First-principles data

Formula & System & Theory & Remark & Result \\
\hline
aqueous [Cd(C3H4N2)2(H2O)4]²⁺ & octahedral, singlet, ligand bound by 2 ring N, protonated at ring N ×2; ligand, in any protonation state: pyrazole & ωB97M-V/SMD//B3LYP-D4 with no outer waters & - & E_HOMO -9.864 eV; LUMO eigenvalue (state may have diffuse character) 0.358 eV; gas-to-solution transfer energy (continuum solvent model) -770.9 kJ/mol; electric dipole moment μ (centre-of-mass origin) 12.08 D \\
aqueous [WO2(C6H5O3)(OH)2]⁻ & distorted octahedral, singlet, ligand bound by 1 carbonyl O and 1 phenolic O; ligand, in any protonation state: maltolate & ωB97M-V/SMD//B3LYP-D4 with no outer waters & - & E_HOMO -8.427 eV; LUMO eigenvalue (state may have diffuse character) 0.481 eV; gas-to-solution transfer energy (continuum solvent model) -330.1 kJ/mol; electric dipole moment μ (centre-of-mass origin) 18.91 D \\
aqueous-phase [AuBr(H2O)] & linear, singlet & ωB97M-V/SMD//B3LYP-D4 with no outer waters & - & E_HOMO -9.420 eV; LUMO eigenvalue (state may have diffuse character) 0.539 eV; gas-to-solution transfer energy (continuum solvent model) -80.9 kJ/mol; molecular dipole moment 10.54 D \\
[Ga(C6H4O2)3]3- (solvent: water) & octahedral, singlet, ligand bound by 6 phenolic O; ligand, in any protonation state: catecholate & ωB97M-V/SMD//B3LYP-D4 with no outer waters & - & E_HOMO -6.966 eV; LUMO eigenvalue (state may have diffuse character) 0.976 eV; gas-to-solution transfer energy (continuum solvent model) -1438.6 kJ/mol; electric dipole moment μ (centre-of-mass origin) 0.16 D \\
Ru(HO2)2(H2O)4²⁺ (aq) & octahedral, triplet, ligand bound by 2 O, protonated at O ×2; ligand, in any protonation state: peroxide & ωB97M-V/SMD//B3LYP-D4 with no outer waters & a ligand is largely a radical, so the oxidation state is only formal & E_HOMO -10.371 eV; LUMO eigenvalue (state may have diffuse character) -2.278 eV; gas-to-solution transfer energy (continuum solvent model) -1013.2 kJ/mol; electric dipole moment μ (centre-of-mass origin) 16.43 D \\
Hf(C9H6NO)(OH)(H2O)5²⁺ (aq) & dodecahedral, singlet, ligand bound by 1 phenolic O and 1 ring N; ligand, in any protonation state: 8-hydroxyquinolinate & ωB97M-V/SMD//B3LYP-D4 with no outer waters & - & E_HOMO -8.251 eV; LUMO eigenvalue (state may have diffuse character) -0.119 eV; gas-to-solution transfer energy (continuum solvent model) -847.7 kJ/mol; electric dipole moment μ (centre-of-mass origin) 16.33 D \\
aqueous [Hg(SO4)(OH)(H2O)2]⁻ & distorted seesaw, singlet, ligand bound by 1 sulfuryl O; ligand, in any protonation state: sulfate & ωB97M-V/SMD//B3LYP-D4 with no outer waters & - & E_HOMO -10.054 eV; LUMO eigenvalue (state may have diffuse character) 0.231 eV; gas-to-solution transfer energy (continuum solvent model) -309.2 kJ/mol; electric dipole moment μ (centre-of-mass origin) 12.07 D \\
aqueous-phase [Ru(C4H3O6)(OH)(H2O)2] & octahedral, triplet, ligand bound by 1 alcohol O and 2 carboxyl O, protonated at alcohol O; ligand, in any protonation state: L-tartrate & ωB97M-V/SMD//B3LYP-D4 with no outer waters & - & E_HOMO -9.806 eV; LUMO eigenvalue (state may have diffuse character) -1.705 eV; gas-to-solution transfer energy (continuum solvent model) -222.4 kJ/mol; molecular dipole moment 16.97 D \\
Sn(C2H8N2)(OH)⁺ (aq) & distorted trigonal pyramidal, singlet, ligand bound by 2 amine N; ligand, in any protonation state: ethylenediamine & ωB97M-V/SMD//B3LYP-D4 with no outer waters & - & E_HOMO -9.200 eV; LUMO eigenvalue (state may have diffuse character) 0.740 eV; gas-to-solution transfer energy (continuum solvent model) -280.2 kJ/mol; electric dipole moment μ (centre-of-mass origin) 6.21 D \\
[AsO2(C2O4)]3- (solvent: water) & trigonal pyramidal, singlet, ligand bound by 1 carboxyl O; ligand, in any protonation state: oxalate & ωB97M-V/SMD//B3LYP-D4 with no outer waters & - & E_HOMO -8.103 eV; LUMO eigenvalue (state may have diffuse character) 1.256 eV; gas-to-solution transfer energy (continuum solvent model) -1741.8 kJ/mol; electric dipole moment μ (centre-of-mass origin) 9.01 D \\
Fe(C3H4N2)2(H2O)4²⁺ (aq) & octahedral, quintet, ligand bound by 2 ring N, protonated at ring N ×2; ligand, in any protonation state: imidazole & ωB97M-V/SMD//B3LYP-D4 with no outer waters & - & E_HOMO -8.657 eV; LUMO eigenvalue (state may have diffuse character) 0.464 eV; gas-to-solution transfer energy (continuum solvent model) -763.9 kJ/mol; electric dipole moment μ (centre-of-mass origin) 7.83 D \\
Sr(NH2OH)(OH)(H2O)6⁺ (aq) & dodecahedral, singlet, ligand bound by 1 amine N, protonated at O on N; ligand, in any protonation state: hydroxylamine & ωB97M-V/SMD//B3LYP-D4 with no outer waters & - & E_HOMO -9.437 eV; LUMO eigenvalue (state may have diffuse character) 0.335 eV; gas-to-solution transfer energy (continuum solvent model) -384.6 kJ/mol; electric dipole moment μ (centre-of-mass origin) 16.50 D \\
Mo(C5H7O2)(H2O)4²⁺ (aq) & octahedral, quartet, ligand bound by 2 carbonyl O; ligand, in any protonation state: acetylacetonate & ωB97M-V/SMD//B3LYP-D4 with no outer waters & - & E_HOMO -8.638 eV; LUMO eigenvalue (state may have diffuse character) -0.282 eV; gas-to-solution transfer energy (continuum solvent model) -839.0 kJ/mol; electric dipole moment μ (centre-of-mass origin) 8.03 D \\
aqueous-phase [In(C2H3O2)3(H2O)3] & octahedral, singlet, ligand bound by 3 carboxyl O; ligand, in any protonation state: acetate & ωB97M-V/SMD//B3LYP-D4 with no outer waters & - & E_HOMO -10.474 eV; LUMO eigenvalue (state may have diffuse character) 0.385 eV; gas-to-solution transfer energy (continuum solvent model) -109.9 kJ/mol; molecular dipole moment 4.30 D \\
[Pt(C3H2O4)2]²⁻ anion in water & square planar, singlet, ligand bound by 4 carboxyl O; ligand, in any protonation state: malonate & ωB97M-V/SMD//B3LYP-D4 with no outer waters & - & E_HOMO -9.043 eV; LUMO eigenvalue (state may have diffuse character) 0.841 eV; gas-to-solution transfer energy (continuum solvent model) -696.1 kJ/mol; electric dipole moment μ (centre-of-mass origin) 4.71 D \\
[MoO2(C2HO4)(C2H2O4)(C2O4)]⁻ dissolved in water & distorted octahedral, singlet, ligand bound by 4 carboxyl O, protonated at carboxyl O ×3; ligand, in any protonation state: oxalate & ωB97M-V/SMD//B3LYP-D4 with no outer waters & - & E_HOMO -10.349 eV; LUMO eigenvalue (state may have diffuse character) -0.889 eV; gas-to-solution transfer energy (continuum solvent model) -251.6 kJ/mol; electric dipole moment μ (centre-of-mass origin) 15.01 D \\
[Hf(C2O4)3(H2O)2]²⁻ anion in water & square antiprismatic, singlet, ligand bound by 6 carboxyl O; ligand, in any protonation state: oxalate & ωB97M-V/SMD//B3LYP-D4 with no outer waters & - & E_HOMO -9.878 eV; LUMO eigenvalue (state may have diffuse character) 0.667 eV; gas-to-solution transfer energy (continuum solvent model) -779.3 kJ/mol; electric dipole moment μ (centre-of-mass origin) 18.66 D \\
Ni(C6H18N4)(H2O)2²⁺ (aq) & octahedral, triplet, ligand bound by 4 amine N; ligand, in any protonation state: triethylenetetramine & ωB97M-V/SMD//B3LYP-D4 with no outer waters & - & E_HOMO -9.063 eV; LUMO eigenvalue (state may have diffuse character) 0.647 eV; gas-to-solution transfer energy (continuum solvent model) -771.9 kJ/mol; electric dipole moment μ (centre-of-mass origin) 4.17 D \\